{"compound": "BaAl2HfO6", "space_group": "R32", "system": "at 12 GPa", "method": "PBE", "average electron effective mass [m0]": 0.57}
{"compound": "GeTi₂O₆", "space_group": "C222, no. 21", "method": "LDA", "remark": "doubtful", "average electron effective mass [m0]": 1.53}
{"compound": "Ge₃Cl₈", "space_group": "P2₁/c, no. 14", "system": "uniaxial [010] strain of +0.8%", "method": "LDA", "remark": "doubtful", "average electron effective mass [m0]": 1.44}
{"compound": "MgZn2O3", "space_group": "Imm2", "system": "at 20 GPa", "method": "r2SCAN", "average electron effective mass [m0]": 0.29}
{"compound": "In3Ga3Al2P8", "space_group": "P3m1", "method": "LDA", "average electron effective mass [m0]": 0.12}
{"compound": "Zr₂PbBaO₆", "space_group": "Pmm2, no. 25", "system": "+2.25% [001]/[100] shear strain", "method": "PBE", "average electron effective mass [m0]": 0.69}
{"compound": "YScGaN3", "space_group": "I4mm", "method": "PBEsol", "average electron effective mass [m0]": 0.26}
{"compound": "Na₂SeO₃", "space_group": "P321, no. 150", "system": "+2.25% equibiaxial strain in (0001)", "method": "LDA", "average electron effective mass [m0]": 1.14}
{"compound": "TiZrSr₂O₆", "space_group": "P4/mmm, no. 123", "system": "under an applied pressure of 12 GPa", "method": "PBEsol", "average electron effective mass [m0]": 0.54}
{"compound": "Ge₂SiN₄", "space_group": "Pm, no. 6", "system": "+2% strain along the [010] axis, no transverse cell relaxation", "method": "LDA", "average electron effective mass [m0]": 0.34}
{"compound": "WSn₂SiO₈", "space_group": "R3m, no. 160", "system": "under an applied pressure of 0.5 GPa", "method": "PBEsol", "average electron effective mass [m0]": 0.67}
{"compound": "AlGaIn₂O₆", "space_group": "Cm, no. 8", "system": "+2% equibiaxial strain in (001)", "method": "LDA", "average electron effective mass [m0]": 0.23}
{"compound": "Mo₂W₂S₇Se", "system": "nanosheet, +1% in-plane biaxial strain", "method": "PBEsol", "average electron effective mass [m0]": 0.37}
{"compound": "GeSSe", "space_group": "P3m1", "method": "rSCAN", "remark": "doubtful: the gap is so narrow that the bands may be inverted", "average electron effective mass [m0]": 0.28}
{"compound": "Na6SiWO8", "space_group": "P2", "system": "-1% biaxial strain in the (100) plane", "method": "LDA", "average electron effective mass [m0]": 3.07}
{"compound": "tetragonal WO₃", "space_group": "P4/nmm, no. 129", "system": "+1.5% equibiaxial strain in (001)", "method": "PBEsol", "remark": "doubtful", "average electron effective mass [m0]": 0.23, "measured": "unstrained WO3 (P21/c): electron mass 0.9 m_e (298 K, approximate value)"}
{"compound": "Ge2SSe", "space_group": "Pmn21", "system": "+2.4% biaxial strain in the (010) plane", "method": "LDA", "average electron effective mass [m0]": 0.24}
{"compound": "Pb2BiTaO6", "space_group": "R-3", "method": "vdW-DF-cx", "average electron effective mass [m0]": 0.73}
{"compound": "Zn₄SSeTe₂", "space_group": "P3m1, no. 156", "method": "PBE", "average electron effective mass [m0]": 0.10}
{"compound": "FeNbO4", "space_group": "Cmmm", "method": "PBE", "remark": "doubtful", "average electron effective mass [m0]": 2.36}
{"compound": "TaNaN₂", "space_group": "R3̄m, no. 166", "method": "TPSS", "average electron effective mass [m0]": 0.35}
{"compound": "HfSi₅N₈", "space_group": "I4̄, no. 82", "method": "LDA", "average electron effective mass [m0]": 0.87}
{"compound": "Ga₄In₂P₅As", "space_group": "Cm, no. 8", "system": "uniaxial [100] strain of -2.4%", "method": "PBEsol", "average electron effective mass [m0]": 0.10}
{"compound": "GaSc3N4", "space_group": "C2/m", "method": "PBE", "average electron effective mass [m0]": 0.33}
{"compound": "Hg₃Cd₃Mg₂Se₈", "space_group": "P222, no. 16", "method": "vdW-DF-cx", "average electron effective mass [m0]": 0.06}
{"compound": "Ruddlesden-Popper Zr₂Ba₃S₇", "space_group": "I4/mmm, no. 139", "method": "r2SCAN", "average electron effective mass [m0]": 0.27}
{"compound": "Mg2Zn3O5", "space_group": "I-4m2", "system": "+0.75% uniaxial strain along [001]", "method": "LDA", "average electron effective mass [m0]": 0.23}
{"compound": "NbTaLi₂O₆", "space_group": "P4/m, no. 83", "system": "under an applied pressure of 20 GPa", "method": "PBE", "average electron effective mass [m0]": 0.46}
{"compound": "AlB5N6", "space_group": "Amm2", "system": "at 1.5 GPa", "method": "LDA", "average electron effective mass [m0]": 0.54}
{"compound": "TaAlO₄", "space_group": "C2/m, no. 12", "system": "-1.5% strain along the [010] axis, no transverse cell relaxation", "method": "PBE", "remark": "doubtful", "average electron effective mass [m0]": 1.30}
{"compound": "TlCsCl₃", "space_group": "Fm3̄m, no. 225", "system": "-3% equibiaxial strain in (001)", "method": "PBEsol", "average electron effective mass [m0]": 0.21}
{"compound": "delafossite CuRhO2", "space_group": "R-3m", "system": "-1.6% uniaxial strain along [1-100]", "method": "PBEsol", "remark": "doubtful", "average electron effective mass [m0]": 0.51}